Compound  System  Method  Total spin population on the Al atoms [electrons]  Total spin population on the Au atoms [electrons]  Total spin population on the N atoms [electrons]
2H-aluminum nitride  Au_Al, q = +1, S = 3/2, approximately C_3v symmetry  PBEsol on HSE06 geometries  0.14  0.80  2.07